[PBE0-D3(BJ)] gas-phase reaction B(OtBu)3 + H2S → B(OtBu)2(SH) + tBuOH (remark: not checked against measurements): enthalpy change of the reaction at 298 K = 58.9 kJ/mol, entropy change of the reaction at 298 K and 1 bar = 43 J/(mol K)
[ωB97M-V//ωB97X-D3(BJ)] the gas-phase protolysis MoOF4 + HI → MoOF3I + HF (remark: this method missed its lab check on transition metals' reaction enthalpies): ΔH of reaction at 298 K = 31.4 kJ/mol, ΔG of reaction at 100 °C and 1 bar = 27.9 kJ/mol, ΔG of reaction at 200 °C and 1 bar = 26.9 kJ/mol, ΔG of reaction at 300 °C and 1 bar = 26.0 kJ/mol, ΔG of reaction at 400 °C and 1 bar = 25.0 kJ/mol
[RPBE//PBE0-D3(BJ)] the gas-phase reaction CH3CH(CH3)OH → CH3CHOH + CH3 (remark: not checked against measurements): molar reaction enthalpy at 298 K = 312.4 kJ/mol
[CCSD(T)//PBE0-D3(BJ)] gas-phase reaction SiH2(NHtBu)2 → Si(NHtBu)2 + H2: enthalpy change of the reaction at 298 K = 127.3 kJ/mol
[PW6B95-D3(BJ)//ωB97X-D3(BJ)] exchange reaction NbCl5(g) + Al(C2H5)3(g) → Nb(C2H5)Cl4(g) + Al(C2H5)2Cl(g) (remark: not checked against measurements): ΔH of reaction at 298 K = -71.0 kJ/mol
[PW6B95-D3(BJ)//ωB97X-D3(BJ)] gas-phase addition of Si2H6 to MoO2Br2 to form Mo(SiH3O)2Br2 (remark: not checked against measurements): ΔH of reaction at 298 K = -177.3 kJ/mol
[r2SCAN-D4//ωB97X-D3(BJ)] the gas-phase abstraction Ru(dmbd)(CO)3 + NH2 → Ru(CH3C(CH2)C(CH2)CH2)(CO)3 + NH3, dmbd: 2,3-dimethylbutadiene (remark: the same calculation in ωB97M-V missed its lab check on transition metals' reaction enthalpies): ΔH of reaction at 298 K = -62.5 kJ/mol
[ωB97M(2)//PBE0-D3(BJ)] gas-phase reaction cyclo[C(CH2CH3)CH2CH2CH2CH] → cyclo[C(CH2)CH2CH2CH2CH] + CH3: molar reaction enthalpy at 298 K = 321.0 kJ/mol